{"compound": "Pb2HgSnTeSe3", "space_group": "Pm", "system": "at 6 GPa", "method": "DFT-HSE06", "electronic density of states near the Fermi level (within about 0.2 eV) [states/eV per atom]": 0.104}
{"compound": "ordered Sr0.5Ca0.5PdGa2Si", "space_group": "C2", "method": "DFT-PBEsol", "electronic density of states near the Fermi level (within about 0.2 eV) [states/eV per atom]": 0.294}
{"compound": "La3Hg2Sn4", "space_group": "C2/m", "method": "DFT-HSE06", "electronic density of states near the Fermi level (within about 0.2 eV) [states/eV per atom]": 0.315}
{"compound": "BaCa2Zn2MgCd", "space_group": "R3m", "method": "LAK", "electronic density of states near the Fermi level (within about 0.2 eV) [states/eV per atom]": 0.811}
{"compound": "Ta8V", "space_group": "I4/mmm", "method": "optB88-vdW", "electronic density of states near the Fermi level (within about 0.2 eV) [states/eV per atom]": 1.361}
{"compound": "ordered Ba0.5Sr0.5Al2Ge2", "space_group": "Cmmm", "system": "+1.5% shear strain between [100] and [001]", "method": "MS1", "electronic density of states near the Fermi level (within about 0.2 eV) [states/eV per atom]": 0.193}
{"compound": "Mg6Rh2Pt", "space_group": "P-3m1", "method": "WC+SOC", "electronic density of states near the Fermi level (within about 0.2 eV) [states/eV per atom]": 0.294}
{"compound": "TiW2Mn", "space_group": "P4/nmm", "system": "+2.4% biaxial strain in the (001) plane, other dimensions held", "method": "LAK", "electronic density of states near the Fermi level (within about 0.2 eV) [states/eV per atom]": 0.535, "E_strain [meV/atom]": 29.78, "average in-plane stress (tensile positive) [GPa]": 12.54}
{"compound": "CoPd4Zn", "space_group": "P4/mmm", "method": "SCAN+rVV10", "electronic density of states near the Fermi level (within about 0.2 eV) [states/eV per atom]": 0.570, "spin polarization P close to the Fermi level [%]": -44.47, "largest local spin magnetic moment μ_spin [μ_B]": 2.226}
{"compound": "CsCuCoS2", "space_group": "I-4m2", "system": "+1.5% uniaxial strain along [001]", "method": "DFT-PBEsol", "electronic density of states near the Fermi level (within about 0.2 eV) [states/eV per atom]": 0.822, "spin polarization P close to the Fermi level [%]": -52.48, "largest local spin magnetic moment μ_spin [μ_B]": 1.842, "E_strain [meV/atom]": 0.610, "tension-positive uniaxial stress [GPa]": 0.793}
{"compound": "Ta3Ag2", "space_group": "I4/mmm", "method": "DFT-HSE06", "electronic density of states near the Fermi level (within about 0.2 eV) [states/eV per atom]": 0.474}
{"compound": "LaFe2Ga", "space_group": "P63/mmc", "system": "on the lattice of LaFe2Si", "method": "WC", "electronic density of states near the Fermi level (within about 0.2 eV) [states/eV per atom]": 0.973, "spin polarization P close to the Fermi level [%]": -34.15, "largest local spin magnetic moment μ_spin [μ_B]": 1.821}